Computed values

Compound; Symmetry; Theory; Ionisation energy [eV]
olivine-type Mg₂SiS₄(100) surface; -; r²SCAN; 6.77
monoclinic RbSbS₃(001) surface; P2₁; r2SCAN+rVV10; 5.81
rhombohedral Cs₂GeTe₃O₁₂(101̄4) surface; R3̄m; r²SCAN; 5.48
triclinic Ga₇InO₁₂(110) surface; P1̄; r²SCAN; 7.13